Calculated properties

With PBEsol+D3(BJ), we obtain for a (100)-oriented surface of Cd$_{2}$ZnS$_{2}$Se in No. 44 (film thickness 4.1 Å) (remark: doubtful: it includes the strain energy of another functional's geometry) a surface energy of 0.6 J/m².
With DFT (PBEsol), we obtain for a (11$\bar{2}$0)-oriented surface of Si$_{3}$CGe$_{2}$ in No. 156 (film thickness 7.3 Å) a surface energy of 0.7 J/m².
Calculations on Si$_{\mathrm{Sb}}$ (site 2 of 2) in Ga$_{3}$AlAs$_{2}$Sb$_{2}$ in No. 156 (1 out of 8) with DFT (LDA) yield a lattice constant a of 4.082 Å, a lattice constant c of 13.57 Å, a mean distance from the doped site to its 4 nearest neighbours of 2.372 Å and a change in volume per atom of -2.068 %.
With DFT (r2SCAN), we obtain for a (10$\bar{1}$0)-oriented surface of 211 MAX phase Nb$_{2}$AlC (film thickness 10.8 Å) (remark: doubtful: it includes the strain energy of another functional's geometry) a surface energy of 3.0 J/m².